Formula  Symmetry  Functional  Volumetric mass density [g/cm³]  ΔE vs. competing phases [meV/atom]  Cohesive energy [eV atom⁻¹]  Fermi-level density of states [per eV per atom]
BaCaB4C4  P2/c  r2SCAN meta-GGA  3.65  66  6.25  0.06